DFT results

Compound; Case; Method; Remark; Segregation energy from a substitutional site in bulk Cu (negative if bound) [eV]
Ta at the Σ13 symmetric tilt grain boundary of fcc Cu with boundary plane (510) and tilt axis [001]; solute on the Cu site 3.5 Å away from the interface plane, boundary area of 0.98 nm² per solute atom; r²SCAN; this method missed its lab check; -0.23